First-principles data

| Crystal | Symmetry | Case | Method | Result |
|---|---|---|---|---|
| tetragonal Rb₂AgAuH₆ | I4/mmm | V_{Rb}⁰, periodic cell with 40 atoms | PBEsol | calculated widest gap in the density of states around E_F 1.630 eV; calculated highest occupied to lowest unoccupied eigenvalue gap 0.000 eV |
| tetragonal VPd₂Cu (110) surface | P4/mmm | 3.8 Å thick film | PBEsol | near-Fermi-level density of states (DOS, window half-width ≈ 0.2 eV) 0.966 states/eV per atom; spin polarization ratio near the Fermi energy -14.88 %; highest spin magnetic moment among all atomic sites 1.077 Bohr magnetons |
| cubic CaCu₃Sn₄O₁₂ | Im-3 | S_{O}, site fraction 1/24 | r2SCAN+D3(BJ) | total spin moment per cell 6 Bohr magnetons; highest spin magnetic moment among all atomic sites 0.681 Bohr magnetons |
| orthorhombic ordered Si₀.₅Sn₀.₅ | Imm2 | V_{Si}⁰ (site 1 of 5), periodic cell with 30 atoms | HSE06 | calculated highest occupied to lowest unoccupied eigenvalue gap 0.000 eV |